Calculated properties

crystal & symmetry & case & theory & calculated lowest direct bandgap [eV] \\
\hline
CdZrCSe & P3m1 & -2% uniaxial strain along [0001] & r2SCAN & 1.301 \\
ordered GaSe$_{0.5}$S$_{0.5}$ & P$\bar{6}$m2, #187 & at 1 GPa & LDA & 1.095 \\
tin monosulfide (SnS) & - & 2D sheet & PBEsol & 1.286 \\
ordered Si$_{0.5}$Sn$_{0.5}$ & P6$_{3}$mc, #186 & at 4 GPa & HSE06@PBE & 1.120 \\